formula  symmetry  system  method  result  experiment
Bi5Ni5Th6Sb3  P1, triclinic  -  r²SCAN  density 11.21 g cm⁻³; energy relative to competing phases 12 meV/atom; crystal binding energy relative to isolated atoms 4.93 eV/atom  -
V2ZnO6  C2/m, monoclinic  NSP calculation  r²SCAN+U  density 1.98 g cm⁻³  V2ZnO6 (C2): density = 4350 kg/m³, or 4.35 g/cm³
V3W2Os3  Pmm2  -  r²SCAN  density 15.77 g cm⁻³; crystal binding energy relative to isolated atoms 6.98 eV/atom; Fermi-level density of states 0.78 per eV per atom  -
C2H4O2Se  P-1, triclinic  -  r²SCAN+D4  density 2.27 g cm⁻³; energy relative to competing phases 452 meV/atom  -
Lu7P3S6  P-31m, trigonal  NSP calculation  r²SCAN  density 6.84 g cm⁻³; crystal binding energy relative to isolated atoms 5.75 eV/atom  -
LaPdSi  P63/mmc  -  GGA-PBE  density 6.69 g cm⁻³; energy relative to competing phases 27 meV/atom; crystal binding energy relative to isolated atoms 5.08 eV/atom; Fermi-level density of states 0.90 per eV per atom  -
KMn2Cd2As3  R3m  -  r²SCAN+rVV10  density 5.16 g cm⁻³; energy relative to competing phases 35 meV/atom; crystal binding energy relative to isolated atoms 2.87 eV/atom  -
Os3RuNd2B4  C2, monoclinic  -  GGA-PBE  density 10.99 g cm⁻³; energy relative to competing phases -3 meV/atom; Fermi-level density of states 0.39 per eV per atom  -
Ta2Sr2O7  Cmc2_1, orthorhombic  -  r²SCAN  density 7.00 g cm⁻³; energy relative to competing phases -11 meV/atom; crystal binding energy relative to isolated atoms 6.91 eV/atom  -
BaCl3  R-3m, rhombohedral  -  GGA-PBE  density 3.71 g cm⁻³; energy relative to competing phases 282 meV/atom; crystal binding energy relative to isolated atoms 3.24 eV/atom; Fermi-level density of states 0.51 per eV per atom  -
TlK3O3  P2_1/c, monoclinic  -  r²SCAN  density 4.21 g cm⁻³; energy relative to competing phases 28 meV/atom; crystal binding energy relative to isolated atoms 3.09 eV/atom  -
Na2CaCu3O6  C2/m  -  r²SCAN  density 4.41 g cm⁻³; energy relative to competing phases 22 meV/atom; crystal binding energy relative to isolated atoms 4.17 eV/atom; Fermi-level density of states 0.35 per eV per atom  -
ZrLi2N2  P-3m1, trigonal  -  r²SCAN  density 4.38 g cm⁻³; crystal binding energy relative to isolated atoms 5.00 eV/atom  -
NiCs2I4  Cmcm, orthorhombic  -  r²SCAN+rVV10  density 4.69 g cm⁻³; energy relative to competing phases 34 meV/atom; crystal binding energy relative to isolated atoms 2.89 eV/atom  -
CaGeP2  Pna2_1, orthorhombic  -  r²SCAN+rVV10  density 3.20 g cm⁻³; energy relative to competing phases 86 meV/atom; crystal binding energy relative to isolated atoms 3.99 eV/atom  -
Be2BaP2  P-3m1, trigonal  -  GGA-PBE  density 3.84 g cm⁻³; crystal binding energy relative to isolated atoms 3.87 eV/atom  -
CrKF4  Cmc2_1, orthorhombic  -  GGA-PBE  density 3.01 g cm⁻³; energy relative to competing phases -18 meV/atom; crystal binding energy relative to isolated atoms 4.37 eV/atom  -
Zr2BI2  P-3m1  -  r²SCAN+rVV10  density 6.17 g cm⁻³; energy relative to competing phases -7 meV/atom; crystal binding energy relative to isolated atoms 5.23 eV/atom; Fermi-level density of states 0.28 per eV per atom  -
Be3ScAs3  P6_3/mmc, hexagonal  -  r²SCAN+rVV10  density 4.27 g cm⁻³; crystal binding energy relative to isolated atoms 4.14 eV/atom; Fermi-level density of states 0.053 per eV per atom  -
TiCdLu2O6  Pm, monoclinic  -  r²SCAN  density 7.62 g cm⁻³; energy relative to competing phases 51 meV/atom; crystal binding energy relative to isolated atoms 6.27 eV/atom  -
ULa2N2  P-3m1, trigonal  -  HSE06  density 8.41 g cm⁻³  -
Sr2CuO4H2  C2/m, monoclinic  -  r²SCAN  density 4.08 g cm⁻³; energy relative to competing phases 76 meV/atom; crystal binding energy relative to isolated atoms 4.50 eV/atom; Fermi-level density of states 0.07 per eV per atom  -
LiCaAs  Pnma  -  r²SCAN+rVV10  density 3.34 g cm⁻³; energy relative to competing phases -85 meV/atom; crystal binding energy relative to isolated atoms 3.54 eV/atom  -
TcO(SO4)·H2O  P-1, triclinic  -  r²SCAN  density 3.28 g cm⁻³; energy relative to competing phases 36 meV/atom; crystal binding energy relative to isolated atoms 4.40 eV/atom; Fermi-level density of states 0.07 per eV per atom  -
PdLi2O3  C2/m, monoclinic  -  r²SCAN  density 5.18 g cm⁻³; energy relative to competing phases -82 meV/atom; crystal binding energy relative to isolated atoms 4.07 eV/atom  -
MgCuLiS2  P3m1, trigonal  -  GGA-PBEsol  density 3.47 g cm⁻³  -
TaMnO3F  Pc, monoclinic  -  r²SCAN+U  density 6.90 g cm⁻³; energy relative to competing phases 34 meV/atom  -
Te3Cl2  P2_1/c, monoclinic  -  r²SCAN+rVV10  density 4.88 g cm⁻³; energy relative to competing phases -18 meV/atom; crystal binding energy relative to isolated atoms 2.45 eV/atom  density = 4.98 g/cm³ (single crystal, X-ray)
BeCa2P2  Ibam, orthorhombic  -  GGA-PBE  density 2.49 g cm⁻³; energy relative to competing phases -57 meV/atom; crystal binding energy relative to isolated atoms 3.91 eV/atom  -
WNa2O4  P2/c, monoclinic  -  GGA-PBE  density 4.50 g cm⁻³; energy relative to competing phases 108 meV/atom; crystal binding energy relative to isolated atoms 5.36 eV/atom  -
TcNiO3  P-1, triclinic  -  r²SCAN+U  density 6.58 g cm⁻³; energy relative to competing phases 28 meV/atom  -
Li2O2  P42/mnm  -  r²SCAN  density 1.98 g cm⁻³; energy relative to competing phases 46 meV/atom; crystal binding energy relative to isolated atoms 3.69 eV/atom  Li2O2 (P63/mmc): density = 2.3 g/cm³